Computed values

MoHfS<sub>2</sub>Te<sub>2</sub> (space group #187) by rev-vdW-DF2 => cell volume per atom 23.3 Å^3/atom
GaIn<sub>7</sub>P<sub>5</sub>Sb<sub>3</sub> (space group #160) by r2SCAN => cell volume per atom 28.4 Å^3/atom
ordered Mg<sub>0.25</sub>Cd<sub>0.75</sub>Te (space group #221) by HSE06 => cell volume per atom 27.6 Å^3/atom
D022 Al<sub>3</sub>Nb (space group #139), -2% biaxial strain parallel to (110) by revTPSS => cell volume per atom 15.2 Å^3/atom